filled beta-Mn-type Mo3Pt2N, r2SCAN-relaxed structure by DFT (PBEsol) → vF (Fermi-surface average) 2.08 ×10⁵ m/s
gamma-ZrH (space group P42/mmc), r2SCAN structure by DFT (PBEsol) → vF (Fermi-surface average) 4.11 ×10⁵ m/s
WTe2 (space group Pmn21), r2SCAN structure, axes a < b < c by DFT (PBEsol) (remark: without dispersion, so weakly bound layers or chains may lie too far apart; its Fermi surface is small, so slight doping could change this greatly) → vF (Fermi-surface average) 2.77 ×10⁵ m/s
CaIn2 intermetallic (space group #194), r2SCAN-relaxed structure by DFT (r2SCAN) → vF (Fermi-surface average) 6.40 ×10⁵ m/s
magnesium plumbide (space group #62), at the r2SCAN equilibrium geometry, lattice constants ordered b < a < c by hybrid DFT (HSE06) → vF (Fermi-surface average) 8.02 ×10⁵ m/s
Ru2Al3 (space group I4/mmm), r2SCAN structure by hybrid DFT (HSE06) → vF (Fermi-surface average) 7.85 ×10⁵ m/s
YZn5 (space group P6/mmm), r2SCAN structure by LAK → vF (Fermi-surface average) 8.43 ×10⁵ m/s
Na3Hg2 intermetallic (space group #136), r2SCAN-relaxed structure by LAK → vF (Fermi-surface average) 6.15 ×10⁵ m/s